DFT results

Ba2RhTaO6 (P63/mmc) by r2SCAN meta-GGA => ∂Eg/∂p 15.3 meV/GPa, calculated band gap volume deformation potential -2.38 eV, calculated rate of change of the minimum vertical gap with the natural logarithm of volume -2.38 eV, K 156 GPa
Ni8ZnGe2 (C2/m) by r2SCAN meta-GGA => plasma frequency ωp 3.82 eV, rms Fermi velocity ⟨v_F²⟩^(1/2) 3.12 ×10⁵ m/s, interconnect figure of merit ρλ 11.5 ×10⁻¹⁶ Ω m², lowest Drude plasma frequency 3.60 eV, maximum plasma frequency 4.10 eV, resistivity–mean free path product along the best axis 10.5 ×10⁻¹⁶ Ω m²
Pd3Rh2V3 (Immm, orthorhombic) by r2SCAN meta-GGA => calculated band gap 0.00 eV
Co5IrNi6 (Immm, orthorhombic) by r2SCAN meta-GGA => DOS at EF with SOC 0.65 per eV per atom, cohesive energy with SOC 4.75 eV/atom
Ba2O6WY (C2/m, monoclinic) by r2SCAN+U => mass density 7.15 g/cc
CeCs4O4 (C2/m, monoclinic) by r2SCAN+rVV10 shifted to the HSE06 gap => static refractive index n(0) 1.95, optical permittivity ε_opt 3.80, refractive index n (λ = 589 nm) 2.01, zero-frequency electronic birefringence Δn(0) 0.090, birefringence value (Δn) at λ = 589 nm 0.101, Abbe number (νd) 21
Y4GaPSe2 (P2/m) by r2SCAN meta-GGA => formation enthalpy -1.70 eV/atom
BiMoO4 (Pnc2) by r2SCAN+U => Pugh ratio (K/G) 2.63, longitudinal speed of sound 4.67 km s⁻¹, shear sound velocity 2.34 km s⁻¹, average speed of sound 2.63 km s⁻¹, θD 332 K, minimum lattice thermal conductivity κ_min 0.94 W/mK
Ba10In2N3 (C2/m) by r2SCAN+rVV10 => closest Ba–N contact distance 2.62 Å, closest Ba–In contact distance 3.69 Å
Hf8Rh2O (C2/m) by r2SCAN meta-GGA => perceptual lightness L* 78, a* value 0.00, b* coordinate in CIELAB colour space 4, chroma C* 4
IKO3 (R3, rhombohedral) by HSE06 hybrid DFT => calculated band gap 4.13 eV; vs experiment: IKO3 (P1): optical gap = 4.02 eV (single crystal, 298 K, optical absorption edge)
F9Na2PuRb3 (P-3m1, trigonal) by r2SCAN shifted to the HSE06 gap => optical absorption edge at 1 μm⁻¹ (direct transitions only) 4.78 eV, calculated optical absorption onset relative to Eg 0.93 eV, optical absorption edge at 10 μm⁻¹ (direct transitions only) 7.51 eV, linear absorption coefficient (direct transitions, 589 nm) 0.00 per μm, ideal solar conversion efficiency of a 0.5 micron thick PV cell without phonon-assisted absorption 0.0 %